Simulation summary

- Cu diffusion along the coincidence interface of Al(111) with Ti-terminated TiN(111), matched at 13:12 surface cells, rotated by 16.1°, TiN strained by -1.7% and -1.7%: RPBE (remark: the same calculation in r2SCAN missed its lab check; an idealized interface) Cu–V pair migration energy along [$\bar{1}$01] (Al sites) 0.51 eV, Cu–V pair migration energy along [1$\bar{2}$1] (Al sites) 0.51 eV, migration energy of the Cu interstitial or interstitialcy along [$\bar{1}$01] 0.63 eV, migration energy of the Cu interstitial or interstitialcy along [1$\bar{2}$1] 0.63 eV